## monoclinic HfO2, aluminum-on-hafnium substitution next to an aluminum-on-hafnium substitution (AlHf–AlHf), spin magnetic moments of 0 and 1 μB in charge states 0 and -1, respectively, metastable in charge state -1
DD-r2SCAN results
remark: a lower electronic state was found; one charge is never the lowest (negative U); such values missed their lab check
ΔE_rel at q = 0, initial geometry q = -1: 3.39 eV
Huang–Rhys S of the final charge state 0 after a vertical transition at the geometry of charge state -1: 54
1D effective phonon energy ħΩ, charge 0, 0/-1 CCD: 61 meV
1D effective phonon energy ħΩ, charge -1, 0/-1 CCD: 27 meV

## hydrogen substituting for oxygen (H_O) in a-InGaZnO4 at a low density of 5.24 g/cm³
HISS results
remark: a learned potential made the glass; not checked against measurements; some of its traps are shallow in r2SCAN, and may ionise in a larger cell; at some sites another trap is over 1 eV lower
SD of the (+1/-1) CTL over sites, with any downhill hop taken in both charge states: 0.26 eV

## missing nitrogen atom near the interface of Al0.5Ga0.5N coherently grown on GaN(0001), 1.6 Å into the GaN from interface 1 (Ga-face (0001) GaN against Al0.5Ga0.5N), site bonded to 4 Ga
r2SCAN results
remark: one site in one model; one charge is only metastable; the same calculation in HSE06 missed its lab check
ε(+3/+2) − E_VBM, GaN: -0.11 eV
ε(+3/+1) − E_VBM, GaN: -0.12 eV
ε(+2/+1) − E_VBM, GaN: -0.13 eV
ε(+1/0) − E_VBM, GaN: 2.44 eV
ε(0/-1) − E_VBM, GaN: 2.60 eV

## Pca2_1 ZrO2 (111) slab in vacuum (10 cation layers), c as the polar axis, uptake of 4 H2O per surface plus transfer of 1 H⁺ from the positive to the negative surface, cell area 46 Å²
PBEsol on r2SCAN+rVV10 geometries results
remark: not checked against measurements; the bare film is only metastable
E_ads(H2O) per cell vs. the bare slab (negative = favourable): -10.492 eV

## (101) surface of α-cristobalite SiO2 with 4.9 Q³ silanols/nm², band of the Si-O stretch of O bonded to Hf and Si (mixed with the Hf-O stretch of O bonded to Hf and Si; one mode per cell) at the reacting site after the step O-HfCl(OH)2* + H2O → O-Hf(OH)3* + HCl (earlier: HfCl4 binds at O-H and loses Cl as HCl, then H2O replaces the grafted group's Cl with OH, releasing HCl (twice)), slab model with a cell area of 1.6 nm²
rev-vdW-DF2 results
remark: not checked against measurements; the product may have lower forms
IIR per cell (E ⊥ surface): 340 km/mol

## an N vacancy near the interface of Si2N2O on Si(001), 3.3 Å into the amorphous Si2N2O from interface 1, at a site bonded to 3 Si
HSE06 results
remark: one site in one model; this method missed its lab check
optical (vertical) transition level ε_opt(-1→0) above the valence band edge of Si: 0.16 eV
lattice relaxation energy following the vertical -1 → 0 transition: 0.88 eV
1D configuration coordinate offset ΔQ, charge states 0/-1: 2.2 amu^½ Å

## bare tetragonal SrTiO3(001), SrO-ended, ordered monolayer of the thiol C12H26S (R-SH → RS* + H*, R = dodecyl, H* on a surface anion), 3.3 molecules per nm², 1 per cell
r2SCAN+rVV10 on rev-vdW-DF2 geometries results
remark: not checked against measurements
energy of reaction per attached molecule starting from the unfunctionalised substrate and the gas (negative if downhill): -2.39 eV

## beta-Ga2O3 (C2/m), Fe on Ga's site next to Ge on Ga's site, in its lowest form at each charge
HSE06 results
remark: the supercell may bias an open shell's anisotropy; not checked against measurements
minimum eigenvalue of the elastic dipole tensor P(q = +1), electron chemical potential at the VBM (positive for a defect that expands the host): -0.1 eV
middle of the three eigenvalues of the elastic dipole P, charge state q = +1, Fermi level pinned at the VBM, P > 0 for expansion: 1.0 eV
largest principal value of the elastic dipole tensor in charge state +1 with the Fermi level at the VBM (positive for lattice expansion): 2.0 eV

## free-standing TiO2 in the rutile structure (P42/mnm, (101) slab, thickness = 6 cation layers), 2×1 cell of 50 Å² with 1 (O → 2 Cl) exchanges per face
one-shot HSE06 on r2SCAN+rVV10 orbitals and geometries results
remark: not checked against measurements; one-shot gaps come out too wide in this compound; the k-mesh can miss a band edge
average bulk-based EA of the two surfaces: 4.98 eV

## rhombohedral perovskite LaAlO3, aluminum vacancy (VAl), net spin moment: 1 μB for charge 0, 0 μB for charge -1
r2SCAN results
remark: the same atoms are lower as another defect; one charge is never the lowest (negative U); the spin is unsure; such energies were too low in their lab check
vertical emission energy for radiative electron capture at charge state 0: 2.61 eV
Franck-Condon photoionization energy for hole release from charge 0: 1.78 eV

## H3O⁺-assisted cleavage of the Ga–O bond by HF in water for the GaCl2(H2O)-OGa(OH)2(H2O) cluster model of Ga2O3, 3 extra explicit H2O, [preassociated etchant] = 1 M, via initial coordination of the entering group to the metal
LC-ωPBE-D3(BJ)/SMD//B3LYP-D4 results
remark: this method missed its lab check; no saddle was found, so a constrained structure stands in for it; includes the metal's uptake of water; the metal may hold too few waters; forms with a further bridge, which can be much lower, were left out
ΔG_TS2 relative to the free reactants (Ga-O breaking, T = 25 °C): -14.9 kJ mol⁻¹

## Rh (Fm-3m), randomly placed Ta atoms on Rh sites, 12.0 per 100 lattice sites
LDA on PBEsol geometries results
density of states at the Fermi level: 1.1 states/(eV atom)